1. Cs2SnBrI3 (I4mm): PBEsol atomic volume 49.5 A^3/atom
2. FePt₂Rh (I4̄m2): LDA atomic volume 13.5 A^3/atom
3. PtCo₂Pd (P3m1): PBEsol atomic volume 12.9 A^3/atom
4. CsCrO₂ (Fd3̄m): r2SCAN (remark: doubtful) atomic volume 19.4 A^3/atom
5. TiAu₄ (C2/m): PET-MAD-S 1.6 (machine-learned potential) atomic volume 17.4 A^3/atom
6. In2Ga3P4As (Cm): MACE-MPA-0 (machine-learned potential) atomic volume 23.6 A^3/atom
7. TiZr₆Bi (R3̄): r2SCAN atomic volume 22.6 A^3/atom
8. TiTaWCo (F-43m): r2SCAN atomic volume 14.9 A^3/atom